Calculated properties

## Mg2Zn2S3Se [Pm], neutral Mg vacancy (V_{Mg}) (next to 4 S), 32 atoms per supercell
r²SCAN+rVV10 results
theoretical widest gap near the Fermi level: 2.865 eV
theoretical gap between filled and empty levels: 0.000 eV

## MgAl2O4 [Cmcm], P substituting for O (next to 2 Al and 2 Mg), 1 in 40
MACE-MPA-0 (machine-learned potential) results
substitution energy: 9.69 eV

## (0001) Hf3ZrIn3 surface [P6_3/m], 10.0 Å thick
r2SCAN results
surface energy: 1.33 J/m2

## MgHf2C [R-3m], (11-20) surface, 9.8 Å film
r2SCAN results
surface energy: 2.19 J/m2

## Ca2MgAg3 [P-3m1], Ta substituting for Ca (site 2 of 3), 1 in 12
PBEsol results
density of states within about 0.4 eV of the Fermi level: 0.548 states/eV per atom

## Sr2CaIr [Pnma], neutral Ca vacancy (V_{Ca}), 32-atom supercell, referenced to the pure elements
PET-OMat-S (machine-learned potential) results
defect formation energy: 1.88 eV

## N2SI2 [P2_1/c]
r²SCAN+rVV10 results
theoretical smallest direct gap: 1.911 eV

## MnFe7B8 [Cm]
r2SCAN results
remark: doubtful: it includes the strain energy of another functional's geometry
energy of mixing from MnB and FeB in the Pnma structure: -3.380 meV/atom

## CdCN2 [R-3m], Ge substituting for C, 1 in 16
PBEsol+D3(BJ) results
remark: doubtful: it includes the strain energy of another functional's geometry
substitution energy: 3.14 eV

## Au2CdSiSe4 [Pmn2_1]
PBEsol results
volume: 24.4 Å³/atom

## MnPt8 [I4/mmm]
LDA results
density of states within about 0.4 eV of the Fermi level: 1.214 states/eV per atom
spin polarisation near the Fermi level: 24.01 %
largest spin moment on one atom: 3.467 μB

## InSnSe3 [P-31m], sheet, 2 layers
LDA results
theoretical smallest direct gap: 0.673 eV